First-principles data

r2SCAN predicts that Ca3Ga3Al (space group C2/m) has a formation enthalpy of -0.52 eV atom⁻¹.
r2SCAN+rVV10 gives chalcopyrite CdSiSb$_2$ a formation enthalpy of 0.04 eV atom⁻¹.
r2SCAN+U predicts that Mg$_3$MnO$_4$ (space group I4/mmm) has a formation enthalpy of -2.75 eV atom⁻¹.
r2SCAN+rVV10 predicts that HfNiBi (space group F-43m) has a formation enthalpy of -0.25 eV atom⁻¹.